Task: estimate the vdW-DF-C09 result for Ag<sub>2</sub>Cu<sub>4</sub>La (I4/mmm, no. 139).
Answer: atomic volume 15.9 Å3/atom

Q: What does PET-OMat-S+D3(BJ) (machine-learned potential) give for GeLiOsTa (F-43m, no. 216)?
A: The atomic volume is 14.1 Å3/atom.

Task: estimate the DFT (PBEsol) result for SnHg3STe3 (Pmm2).
Answer: atomic volume 26.5 Å3/atom

Task: estimate the r²SCAN+rVV10 result for Hf<sub>2</sub>Sn (Cmmm, no. 65) (biaxially strained by -1% in the (100) plane).
Answer: atomic volume 21.1 Å3/atom